DFT results

formula  case  theory  remark  reaction energy relative to isolated adsorbed species, without coadsorbate interactions [eV]
formation of adsorbed 1,3-cyclohexadiene and H* from cyclo[CH2CH2CH2CHCHCH]* on Mo(110)  chd: 1,3-cyclohexadiene  r2SCAN+rVV10//rev-vdW-DF2  not checked against measurements  -0.57